Simulation summary

DFT-PBEsol run on CdCu2PbSe2Te2 in Fmm2, #42, pressure: 2 GPa finished: near-Fermi-level density of states (DOS, window half-width ≈ 0.2 eV) = 0.260 states/eV per atom
DFT-r2SCAN run on CHf3N3Nb in Immm, #71, cell parameters taken from Hf3ZrCN3 finished: near-Fermi-level density of states (DOS, window half-width ≈ 0.2 eV) = 0.284 states/eV per atom
DFT (LDA) run on VNb2 in I4/mmm, on the lattice of VW2 finished: near-Fermi-level density of states (DOS, window half-width ≈ 0.2 eV) = 1.335 states/eV per atom, Fermi-surface average of vF = 4.531 10⁵ m/s
r2SCAN+SOC run on CaLiSn in I4/mmm, #139 finished: near-Fermi-level density of states (DOS, window half-width ≈ 0.2 eV) = 0.496 states/eV per atom